DFT results

| crystal | symmetry | system | theory | substitution energy [eV] |
|---|---|---|---|---|
| Se4Ti5 | I4/m | Hf_Ti (7-fold site), 1 in every 15 substituted | r²SCAN | 0.31 |
| Ba2Ga3Si | Fmmm | In substituting for Si, 1 in 4 | SevenNet-0 (machine-learned potential) | 0.17 |
| CuMgZr4 | P4/mmm | Ca_Mg, 1 in every 4 substituted | PET-OMat-S (machine-learned potential) | 0.82 |
| Bi2O6Sr | P-31m | S_O, 1 in every 18 substituted | SevenNet-l3i5 (machine-learned potential) | 1.76 |